Simulation summary

Al3Co2Ni [I4/mmm] was studied in r²SCAN, where its formation enthalpy equals -0.59 eV atom⁻¹. Ag4Mo [I4/m] was studied in vdW-DF2, where its formation enthalpy equals 0.47 eV atom⁻¹. Within LDA, Pt2NbSe5Te [P3m1] (remark: doubtful: it includes the strain energy of another functional's geometry) is found to have a formation enthalpy of -0.41 eV atom⁻¹. Within PBEsol, NiIrMnTi [P4_2/mmc] (remark: doubtful: it relaxed to a cell whose proportions differ from the given one's by over 8%) is found to have a formation enthalpy of -0.46 eV atom⁻¹. Within rev-vdW-DF2, BeCaP2Te3Se3 [P1] is found to have a formation enthalpy of -0.43 eV atom⁻¹. Within PET-OMat-S (machine-learned potential), AuFeSb4 [P2/m] is found to have a formation enthalpy of -0.04 eV atom⁻¹. Within r²SCAN, V2ZrN [Cmmm] is found to have a formation enthalpy of -0.85 eV atom⁻¹. CuGaS2 [R-3m] was studied in HSE06, where its formation enthalpy equals -0.50 eV atom⁻¹. InScY6N8 [P2/m] was studied in r²SCAN, where its formation enthalpy equals -1.77 eV atom⁻¹. Within RPA@PBEsol, TiMnPtAl [F-43m] (remark: doubtful: it includes the strain energy of another functional's geometry) is found to have a formation enthalpy of -0.75 eV atom⁻¹. Within revTPSS, Li2UO4 [I4/mmm] is found to have a formation enthalpy of -2.49 eV atom⁻¹. As measured, Li2UO4 (Pnma) has a formation enthalpy of -1968.2 kJ/mol, or -2.9141 eV/atom (298.15 K). Within PET-OMat-S (machine-learned potential), Cu2PdSi [I4/mmm] is found to have a formation enthalpy of -0.22 eV atom⁻¹.